| formula | space group | theory | result |
|---|---|---|---|
| Ta$_{6}$CrGa$_{2}$ | P$\bar{6}$2m, no. 189 | r²SCAN | ⟨V$_{Bader}$⟩(Ta) 16.8 Å³; ⟨V$_{Bader}$⟩(Cr) 14.2 Å³; ⟨V$_{Bader}$⟩(Ga) 17.5 Å³ |
| Ta2AlB | P63/mmc | r²SCAN | ⟨V$_{Bader}$⟩(Ta) 15.3 Å³; ⟨V$_{Bader}$⟩(Al) 17.9 Å³; ⟨V$_{Bader}$⟩(B) 11.5 Å³ |
| CaMgAuGa | Amm2, no. 38 | r²SCAN | ⟨V$_{Bader}$⟩(Ca) 14.8 Å³; ⟨V$_{Bader}$⟩(Mg) 8.6 Å³; ⟨V$_{Bader}$⟩(Au) 36.3 Å³; ⟨V$_{Bader}$⟩(Ga) 26.3 Å³ |
| Mn$_{3}$Co | Cmcm, no. 63 | r²SCAN | ⟨V$_{Bader}$⟩(Mn) 12.5 Å³; ⟨V$_{Bader}$⟩(Co) 13.9 Å³ |
| Na$_{3}$TcN$_{3}$ | P2$_{1}$/c, no. 14 | r²SCAN | ⟨V$_{Bader}$⟩(Na) 9.2 Å³; ⟨V$_{Bader}$⟩(Tc) 14.1 Å³; ⟨V$_{Bader}$⟩(N) 20.7 Å³ |
| Ca$_{2}$MgAu$_{9}$Zn$_{2}$ | C222, no. 21 | r²SCAN | ⟨V$_{Bader}$⟩(Ca) 13.1 Å³; ⟨V$_{Bader}$⟩(Mg) 5.5 Å³; ⟨V$_{Bader}$⟩(Au) 22.9 Å³; ⟨V$_{Bader}$⟩(Zn) 13.3 Å³ |
| C$_{11}$H$_{15}$NO$_{3}$ | P$\bar{1}$, no. 2 | r²SCAN+rVV10 | ⟨V$_{Bader}$⟩(C) 8.5 Å³; ⟨V$_{Bader}$⟩(H) 6.1 Å³; ⟨V$_{Bader}$⟩(O) 15.7 Å³; ⟨V$_{Bader}$⟩(N) 13.6 Å³ |
| Cs$_{2}$Rb$_{3}$OsO$_{6}$ | C2/m, no. 12 | r²SCAN | ⟨V$_{Bader}$⟩(Cs) 32.3 Å³; ⟨V$_{Bader}$⟩(Rb) 26.5 Å³; ⟨V$_{Bader}$⟩(Os) 9.8 Å³; ⟨V$_{Bader}$⟩(O) 15.4 Å³ |
| Ti3Nb3Ir2 | R32 | r²SCAN | ⟨V$_{Bader}$⟩(Ti) 10.4 Å³; ⟨V$_{Bader}$⟩(Nb) 16.0 Å³; ⟨V$_{Bader}$⟩(Ir) 25.4 Å³ |
| TaNbSe3 | P21/m | r²SCAN | ⟨V$_{Bader}$⟩(Ta) 14.2 Å³; ⟨V$_{Bader}$⟩(Nb) 14.8 Å³; ⟨V$_{Bader}$⟩(Se) 24.6 Å³ |
| Pt$_{4}$Au$_{5}$ | I4/mmm, no. 139 | r²SCAN | ⟨V$_{Bader}$⟩(Pt) 16.4 Å³; ⟨V$_{Bader}$⟩(Au) 16.5 Å³ |
| YZrIr$_{4}$ | F$\bar{4}$3m, no. 216 | r²SCAN | ⟨V$_{Bader}$⟩(Y) 13.5 Å³; ⟨V$_{Bader}$⟩(Zr) 14.0 Å³; ⟨V$_{Bader}$⟩(Ir) 19.1 Å³ |